First-principles data

tetragonal strontium calcium hafnium oxide (SrCaHf2O6) (No. 121) (-1.2% biaxial strain parallel to (001)) was studied in DFT (LDA), where its electron effective mass equals 0.94 m₀.
HfSnS4 (Pc) was studied in MACE-MPA-0 (machine-learned potential), where its mean atomic volume equals 21 Å^3/atom.
Within SevenNet-l3i5 (machine-learned potential), monoclinic iron cobalt boride (Fe3CoB4) (No. 6) (-1.2% strain applied along the [010] axis) is found to have a mean atomic volume of 8 Å^3/atom.
hexagonal AgCu2Co intermetallic (No. 187) was studied in DFT-r2SCAN, where its net spin moment equals 0.5 μB per atom.